First-principles data

With ωB97M-V/C-PCM//B3LYP-D4, we obtain for the aqueous cleavage of the Ti-O bond of Ti(OH)2F-OTi(OH)3 (a cluster model of TiO2) by HCl (3 further explicit waters, etchant at 1 mol/L, its parts already together, a path on which the metal first binds the new group) (remark: this method missed its lab check; includes the metal's uptake of water; the metal may hold too few waters; forms with a further bridge, which can be much lower, were left out) a free energy of the pre-reaction complex with respect to the isolated reactants at 25 °C of -59.5 kJ/mol, a first transition-state free energy referenced to the reactants at infinite separation (titanium–chlorine bond formation, 25 °C) of -13.1 kJ/mol, a free energy at 25 °C of the intermediate with the bond unbroken and a new non-aqua ligand on the metal centre, relative to the isolated reactants of -51.0 kJ/mol, a ΔG of TS2 vs. separated reactants (Ti–O cleavage, 25 °C) of -1.5 kJ/mol and a relative Gibbs energy of the post-reaction complex (25 °C, separated reactants as zero) of -31.7 kJ/mol.

Calculations on Ir_{Ga} in gallium(III) phosphide (GaP) with DD-RSH-CAM yield a nearest-neighbor Ir-P distance (charge state +2) of 2.26 Å, an Ir off-site displacement, q = +2 of 0.07 Å, a nearest-neighbor Ir-P distance (charge state +1) of 2.27 Å, an Ir off-site displacement, q = +1 of 0.04 Å, a nearest-neighbor Ir-P distance (charge state 0) of 2.26 Å and an Ir off-site displacement, q = 0 of 0.21 Å.